First-principles data

When a Zn atom (bonded to 3 O at 1.86 to 1.93 Å; 2.6 Å from the defect's centre; 1.1 Å into the amorphous InGaZn4O7 from the interface) at an O vacancy (charge +2; 2.2 Å into the amorphous InGaZn4O7 from the interface) in a stack of amorphous Al2O3 on amorphous InGaZn4O7 is calculated with r2SCAN ΔSCF on HSE06 geometries (remark: atoms' shifts narrowly missed their lab check; one small model of the interface), the EB(Zn 2p, with defect) − EB(Zn 2p, same atom without defect) is 1.31 eV.
We ran HSE06 ΔSCF on r2SCAN geometries on a Zn atom (with a share of the trapped electrons; neighbours O at 2.07, 2.18, 2.26 and 2.38 Å; nearest metal In at 2.68 Å; 5.28 Å from the defect) at interstitial H (charge -1; as a hydroxyl; nearest metals In at 2.3 Å, Zn at 2.3 Å, Zn at 2.6 Å, In at 2.7 Å and In at 2.8 Å) in amorphous InGaZnO_x (In/Ga/Zn molar ratio 3/1/1) (remark: not checked against measurements; a learned potential made the glass; it may ionize in a larger cell; metals trap two of the electrons, and in HSE06 such forms are almost never as stable as charge +1; without the cell's charged background, about 0.2 eV higher per unit of positive charge) and found that its Zn 2p XPS binding energy shift vs. the mean over Zn atoms in the defect-free film is 0.00 eV.
We ran LAK ΔSCF on r2SCAN geometries on a Zn atom (neighbours O at 1.93, 1.96, 2.02 and 2.09 Å; nearest metal Zn at 2.74 Å) in amorphous indium zinc oxide with an atomic In:Zn ratio of 1:5 (pristine structure from quench run 4) (remark: not checked against measurements; a learned potential made the glass) and found that its Zn 2p XPS binding energy shift vs. the mean over Zn atoms in the defect-free film is -0.10 eV.
We ran LAK ΔSCF on r2SCAN geometries on a Zn atom (neighbours O at 1.97, 2.00 and 2.15 Å; H at 1.60 Å; nearest metal Zn at 2.77 Å; 1.6 Å from the defect) at interstitial H (charge -1; as H on metal; nearest metals Zn at 1.6 Å, Zn at 1.7 Å, In at 3.1 Å, In at 3.4 Å and Zn at 3.4 Å) in amorphous In-Ga-Zn oxide (In:Ga:Zn = 5:1:6) (remark: not checked against measurements; a learned potential made the glass; usually not the lowest form at this charge; includes a lasting rearrangement of the glass; without the cell's charged background, about 0.2 eV higher per unit of positive charge) and found that its Zn 2p XPS binding energy shift vs. the mean over Zn atoms in the defect-free film is 0.75 eV.
We ran LAK ΔSCF on r2SCAN geometries on a Zn atom (with a share of the trapped electrons; neighbours O at 1.90, 1.99 and 2.29 Å; nearest metal Zn at 2.40 Å; 1.69 Å from the defect) at an O vacancy (charge 0; the missing O was bonded to 1 Ga and 3 Zn; nearest metals Zn at 1.7 Å, Zn at 1.8 Å, Zn at 1.9 Å, Ga at 3.0 Å and Zn at 3.2 Å) in amorphous gallium zinc oxide with an atomic Ga:Zn ratio of 1:2 (remark: not checked against measurements; a learned potential made the glass; includes a lasting rearrangement of the glass) and found that its Zn 2p XPS binding energy shift vs. the mean over Zn atoms in the defect-free film is -0.07 eV.
We ran r2SCAN ΔSCF on a Zn atom (with a share of the trapped electrons; neighbours O at 2.01, 2.04 and 2.08 Å; nearest metal Zn at 2.66 Å; 1.73 Å from the defect) at an O vacancy (charge 0; the missing O was bonded to 1 Ga and 3 Zn; nearest metals Zn at 1.7 Å, Zn at 1.7 Å, Zn at 1.9 Å, Ga at 2.1 Å and Ga at 3.3 Å) in amorphous InGaZnO_x (In/Ga/Zn molar ratio 1/3/6) (remark: not checked against measurements; a learned potential made the glass) and found that its Zn 2p XPS binding energy shift vs. the mean over Zn atoms in the defect-free film is -0.04 eV.
When the metal atom (of those within 4 Å) whose 1s level changes most at interstitial H (charge +1) in amorphous In-Ga-Zn oxide (In:Ga:Zn = 1:2:1) is calculated with HSE06 ΔSCF on r2SCAN geometries (remark: not checked against measurements; a learned potential made the glass; without the cell's charged background, about 0.2 eV higher per unit of positive charge; some sites include a lasting rearrangement of the glass), the Eb(Zn 2p, highest of 13 Zn sites) − Eb(Zn 2p, defect-free film mean) is 0.97 eV.
We ran r2SCAN ΔSCF on a Zn atom (neighbours O at 1.95, 1.97, 1.98 and 2.00 Å; nearest metal Ga at 3.16 Å) in amorphous gallium zinc oxide with an atomic Ga:Zn ratio of 5:1 (pristine structure from quench run 8) (remark: not checked against measurements; a learned potential made the glass) and found that its Zn 2p XPS binding energy shift vs. the mean over Zn atoms in the defect-free film is -0.03 eV.
We ran LAK ΔSCF on r2SCAN geometries on a Zn atom (neighbours O at 1.94, 1.97, 2.02 and 2.08 Å; nearest metal In at 3.00 Å; 2.35 Å from the defect) at an O vacancy (charge +2; the missing O was bonded to 1 Ga and 3 Zn; nearest metals Zn at 2.4 Å, Zn at 2.5 Å, Zn at 2.6 Å, Ga at 2.7 Å and In at 3.1 Å) in amorphous InGaZnO_x (In/Ga/Zn molar ratio 3/2/1) (remark: not checked against measurements; a learned potential made the glass; without the cell's charged background, about 0.2 eV higher per unit of positive charge) and found that its Zn 2p XPS binding energy shift vs. the mean over Zn atoms in the defect-free film is 0.22 eV.
We ran LAK ΔSCF on r2SCAN geometries on a Zn atom (with a share of the trapped electrons; neighbours O at 2.05, 2.05 and 2.09 Å; nearest metal Ga at 2.54 Å; 2.11 Å from the defect) at an O vacancy holding one H (charge -1; as H on metal; the missing O was bonded to 2 Ga and 2 Zn; nearest metals Ga at 1.8 Å, Zn at 2.1 Å, Zn at 2.1 Å, Ga at 2.4 Å and Ga at 3.3 Å) in amorphous gallium zinc oxide with an atomic Ga:Zn ratio of 2:1 (remark: not checked against measurements; a learned potential made the glass; metals trap two of the electrons; includes a lasting rearrangement of the glass; without the cell's charged background, about 0.2 eV higher per unit of positive charge) and found that its Zn 2p XPS binding energy shift vs. the mean over Zn atoms in the defect-free film is -0.01 eV.
We ran HSE06 ΔSCF on r2SCAN geometries on a metal with a share of the trapped electrons at an O vacancy holding one H (charge -1; with two electrons trapped on metals) in amorphous InGaZnO4 (remark: not checked against measurements; a learned potential made the glass; without the cell's charged background, about 0.2 eV higher per unit of positive charge; some sites may ionize in a larger cell; some sites include a lasting rearrangement of the glass; most sites are probably less stable than at charge +1) and found that its mean shift in Zn 2p core-electron binding energy (ΔCEBE) across 27 sites where the atom is zinc, measured from that element's average in the defect-free film is -0.13 eV, its lowest Zn 2p binding energy shift among 27 Zn sites with respect to the Zn average in the defect-free film is -0.58 eV, its Eb(Zn 2p, highest of 27 Zn sites) − Eb(Zn 2p, defect-free film mean) is 0.47 eV, its ΔEB(Zn 2p) averaged over the 5 sites with a first coordination shell of 2 O and 1 H, measured from the mean Zn value in the film without defects is 0.16 eV, its site-averaged Zn 2p CLS in 3-fold oxygen coordination (15 sites, site BE minus mean Zn BE in the defect-free film) is -0.20 eV and its site-averaged Zn 2p CLS in 4-fold oxygen coordination (5 sites, site BE minus mean Zn BE in the defect-free film) is -0.36 eV.
When a Zn atom (with a share of the trapped electrons; neighbours O at 2.06, 2.16, 2.21, 2.22 and 2.41 Å; nearest metal Ga at 2.56 Å; 5.58 Å from the defect) at interstitial H (charge -1; as a hydroxyl; nearest metals Ga at 2.4 Å, Ga at 2.6 Å, Zn at 2.7 Å, Ga at 2.8 Å and In at 3.0 Å) in amorphous InGaZnO_x (In/Ga/Zn molar ratio 1/4/1) is calculated with r2SCAN ΔSCF (remark: not checked against measurements; a learned potential made the glass; it may ionize in a larger cell; metals trap two of the electrons, and in HSE06 such forms are almost never as stable as charge +1; without the cell's charged background, about 0.2 eV higher per unit of positive charge), the Zn 2p XPS binding energy shift vs. the mean over Zn atoms in the defect-free film is -0.28 eV.